| Compound | Symmetry | System | Functional | Remark | Result |
|---|---|---|---|---|---|
| 4H-SiC | P63mc | B on Si's site next to O on C's site, 4H polytype, charge +1, on the Si site with 4 C at 1.88 to 1.89 Å and the C site with 4 Si at 1.88 to 1.90 Å, atom: O with 3 Si at 1.84 to 1.85 Å, part of the defect | r2SCAN | - | ground-state Bader charge of O -1.67 e |
| Si | - | substitutional Fe, q = -1, S = 1/2, n_def = 1 × 10²⁰ cm⁻³, no scattering by free electrons or holes | PBEsol (partly with r2SCAN force constants) + T-matrix and Boltzmann transport | the same calculation in r2SCAN missed its lab check on dopants that give free carriers; leaves out scattering by the defect's spin or reorientation; rough, as its electronic state depends on the k-points | κ_lat(200 K) 53.6 W/m·K; κ_lat(400 K) 34.4 W/m·K; κ_lat(600 K) 25.6 W/m·K |
| interstitial H near the interface of monoclinic HfO2(001) on amorphous SiO2 | - | 4.7 Å into the monoclinic HfO2 from interface 1, bonded to 1 O at charge +1, bonded to 3 Hf at charge -1 | r2SCAN | one site in one model; the H stays a proton, with its electrons on the stack's own atoms; the same calculation in HSE06 missed its lab check | effective correlation energy U_eff at charge state 0 -2.51 eV |
| Cl-loss channel forming NCl⁻ in DEA to gaseous NCl2 | - | - | PBE0-D3(BJ)//ωB97X-D3(BJ) | not checked against measurements | thermodynamic threshold (T = 0 K) 1.42 eV |
| Zn solute at the (11-22)[1-100] symmetrical tilt grain boundary in hcp Ru | - | one segregated atom for every 0.95 nm² of boundary | r2SCAN | this method missed its lab check | ΔE_seg for the most stable segregation site, bulk Ru substitutional reference (negative = attractive) -0.36 eV |
| a shorted capacitor of wurtzite AlN (0001) between W(110) electrodes | - | 8 cation planes thick, bcc W strained to fit the film, abrupt single-domain model, polarized from bottom to top, with one N moved from the film's outermost layer into the electrode at the top interface, one per 42 Å², neutral cell | PBEsol on r2SCAN+rVV10 geometries | not checked against measurements | N transfer energy from the film into the electrode 2.85 eV |
| β-Si3N4 | - | Ir-for-Si substitution, lowest-energy structure taken separately for each charge | HSE06 | not checked against measurements | Ω_rel at q = 0 6.1 Å³ |
| Ga2O3 in the amorphous phase | - | O atom (neighbours Ga at 1.86 Å (which has 5 O), Ga at 1.87 Å (4 O), Ga at 1.90 Å (4 O); 2.38 Å from the defect) at an O vacancy holding one H (charge +1; as H on metal; the missing O was bonded to 4 Ga; nearest metals Ga at 1.8 Å, Ga at 2.1 Å, Ga at 2.2 Å, Ga at 2.3 Å and Ga at 3.4 Å) | HSE06 ΔSCF on r2SCAN geometries | not checked against measurements; a learned potential made the glass; without the cell's charged background, about 0.2 eV higher per unit of positive charge | ΔBE(O 1s) relative to the O mean in the defect-free film 0.66 eV |
| gaseous (tert-butylimido)tris(diethylamido)tantalum (Ta(NtBu)(NEt2)3) | - | C atom (bonded to 3 H and C; C-C 1.53 Å; one of 3 alike), isolated molecular species | r2SCAN ΔSCF on r2SCAN+rVV10 geometries | its lab check passed, but lacked some of these elements | C 1s binding energy (referenced to the vacuum level, calibrated to one measured line) 289.68 eV; shift in C 1s core ionisation energy relative to carbon attached to 4 H in CH4 gas -1.16 eV; C 1s BE shift, initial-state part (reference: C bonded to 4 H in gas-phase CH4) -0.05 eV; screening term in ΔEB(C 1s) relative to C bound to 4 H in CH4(g) -1.11 eV |
| a regular Al-O bond near the interface of amorphous Al2O3 on bixbyite In2O3(001) | - | 0.4 Å into the amorphous Al2O3 from interface 1, total charge 0, reaction: Al-O + H2 → Al-H + H-O | HISS | one path at one site in one model; the bonds that change differ from those named; not checked against measurements | forward energy barrier 1.35 eV; back-reaction barrier, Eb,rev 0.17 eV; energy of reaction (final minus initial state) 1.18 eV |
| W(CO)6 adsorbed on bare TiN(111), ending in Ti | - | coverage 1.08 per nm², intact | r2SCAN+rVV10 | the slab's magnetism is unchecked; the slab's magnetism is probably much exaggerated | length of the shortest adsorbate-to-surface W-Ti bond 2.67 Å; length of the shortest adsorbate-to-surface O-Ti bond 2.04 Å; length of the shortest adsorbate-to-surface C-Ti bond 2.10 Å; largest change in W–C bond distance upon adsorption 0.296 Å; largest change in C–O bond distance upon adsorption 0.269 Å |
| pristine m-WO3(001) | - | ordered monolayer of the phosphonic acid C2H7O3P (R-PO(OH)2 → RPO3H* + H*, R = ethyl, H* on a surface anion) | optB88-vdW on rev-vdW-DF2 geometries | this kind of calculation missed its lab check; at one density or more, protons moved, so the layer isn't quite the equation's product | grafting density σ with the lower energy per molecule (tested at 1.84 and 3.69) 3.69 molecules/nm² |
| polar orthorhombic (Pca21) ZrO2 with Cd on 6.25% of the cation sites and compensating vacancies on 3.12% of the O sites | - | zero stress, one Zr30Cd2O62 special quasirandom structure (SQS) | r2SCAN | - | direction-averaged clamped-strain static permittivity 25.3; ε11^S (static, a = long axis) 21.9; ε22^S (static) 26.3; static dielectric constant along the polar c axis at fixed strain 27.6 |
| dissociative ionization of gaseous Sc(NH2) to Sc + NH2⁺ + 2 e⁻ by electron impact | - | - | r2SCAN-D4//ωB97X-D3(BJ) | not checked against measurements | thermodynamic threshold (T = 0 K) 14.88 eV |
| gas-phase reaction Co(CO)3 → Co(CO)2 + CO | - | - | a collision-limit estimate on ωB97M-V//PBE0-D3(BJ) | not checked against measurements | upper bound on log10(k∞/s⁻¹) at 200 °C 5.4; upper bound on log10(k∞/s⁻¹) at 300 °C 7.4; upper bound on log10(k∞/s⁻¹) at 400 °C 8.9 |
| α-cristobalite SiO2(101) with 4.9 single silanols per nm² | - | etch step (*O)3SiF + HF(g) + iPrOH(g) → (*O)2SiF2 + *OH + CH3(CH(CH3)(OH))(g) (HF breaking the Si-O back bond, with iPrOH as the proton's relay), 1.63 nm² cell | HSE06-D3(BJ)//r2SCAN+rVV10 | - | bottom of the slab's unoccupied states relative to vacuum at the end of the step, with any evolved gas removed -1.54 eV |
| reaction [Ni(H2O)6]²⁺ + C6H4N3⁻ ⇌ [Ni(C6H4N3)(H2O)5]⁺ + H2O in aqueous solution | - | ligand, in any protonation state: benzotriazole | ωB97M-V/SMD//B3LYP-D4 with 12 explicit outer waters | this method missed its lab check; the method's mean absolute error on like measurements is 1.8 log units | log₁₀ K_bind (25 °C) 7.9; standard reaction Gibbs energy at 25 °C -45.2 kJ/mol |
| Pt(111) (clean surface) | - | O atom (in MoO2; bonded to Mo; one of 2 alike) of the adsorbed product of the step MoO2Cl* → MoO2* + Cl* (earlier: MoO2Cl2 dissociates at its bond to Cl), surface concentration Γ = 0.94 nm⁻² | r2SCAN ΔSCF on r2SCAN+rVV10 geometries | its lab check passed, but had no case like this; the program warned about the relaxation's electronic state; the product may have lower forms | EB(O 1s) (EF = 0, calibrated to one experimental line) 529.05 eV |
| the reaction CH3N(CH3)CHCN(CH3)CH3* → CH3N(CH2)CHCN(CH3)CH3* + H* on Co(0001) | - | - | optB88-vdW//rev-vdW-DF2 | the same calculation in rev-vdW-DF2 missed its lab check | Ea from the adsorbed reactant 0.99 eV |
| Y–Gd co-doped polar o-phase ZrO2 (Pca2_1) with Y on 6.25% and Gd on 6.25% of cation sites, compensated by vacancies on 3.12% of O sites | - | zero stress, one Zr28Y2Gd2O62 special quasirandom structure (SQS) | r2SCAN+rVV10 | a more distorted form of the stress-free polar phase is lower | V per cation 34.83 Å³; average anion off-centering along the polar direction, relative to the fluorite sites 0.239 Å |
| (0001) LaF3 | - | ligand transfer F* + Al(CH3)3 → CH3* + AlF(CH3)2, which hands CH3 to a top La atom (originally bonded to 9 F), periodic surface cell, 1.33 nm² in area | r2SCAN+rVV10 | this method missed its lab check on barriers; a higher saddle may lie on the way; a lower path may exist | forward activation barrier starting from the adsorbed reactant 1.63 eV; ΔETS (relative to the separated reactants) 0.07 eV; reverse reaction barrier with the products still adsorbed 0.42 eV |
| CuAl | C2/m | (001) surface plane, outer planes as cut: Al/Al/Cu2/AlCu at depths of 0.0/0.2/1.5/2.8 Å, axes: 12.1 × 4.1 × 6.9 Å | optB88-vdW//rev-vdW-DF2 | not checked against measurements | workfunction 4.28 eV |
| adsorbed iridium cluster of 2 atoms on single-layer WSe2 | - | minimum-energy surface-parallel geometry | r2SCAN+rVV10 | the flat form isn't level | shortest intracluster Ir–Ir distance 2.41 Å; shortest adsorbate–Se(surface) distance 2.32 Å; Bader charge transfer from the cluster to the support (positive when the cluster loses electrons) -0.17 e; cluster-projected net spin moment, Hirshfeld scheme 1.7 μB; cluster–substrate binding energy excluding the relaxation of the detached cluster (positive = bound) 2.37 eV |
| NbAl3 | I4/mmm | (001) surface plane, outer planes as cut: AlNb/Al2/AlNb/Al2 at depths of 0.0/2.2/4.3/6.5 Å, axes: 3.8 × 3.8 × 8.6 Å | rev-vdW-DF2 | not checked against measurements | workfunction 4.62 eV |